crystal  symmetry  functional  result
LaNaTeS  R-3m, #166  r²SCAN+rVV10  EFG tensor eigenvalue V_zz for Na 0.172 ×10²¹ V/m²; EFG asymmetry parameter η at the Na site 0.00; unsigned quadrupole coupling constant (QCC) of Na 0.433 MHz; highest nuclear quadrupole resonance frequency of sodium 0.217 MHz; EFG tensor eigenvalue V_zz for La 1.82 ×10²¹ V/m²; EFG asymmetry parameter η at the La site 0.00
TiHgRb2S4  Fddd, #70  r²SCAN+rVV10  E_f -1.2 eV per atom